Simulation summary

1. chalcopyrite InLiTe2: SCAN theoretical minimum vertical gap between the valence and conduction bands 1.77 eV [experiment: band gap 1.46 eV (chalcopyrite)]
2. zinc-blende MgS: r2SCAN0 theoretical minimum vertical gap between the valence and conduction bands 5.64 eV